Computed values

With r2SCAN+rVV10, we obtain for the reaction Si2H6(g) + H* → Si2H5* + H2(g) (exchange with a surface group; the molecule's Si atom gives one of its own H atoms to the leaving group, and takes the surface's) at a surface Si atom on (111)-oriented Si surface capped with H atoms (cell area 1.15 nm²) (remark: its k-points omit Γ, so the gap may be too wide) a slab ε_LUMO referenced to the vacuum level (after the step, any evolved gas removed) of -3.74 eV.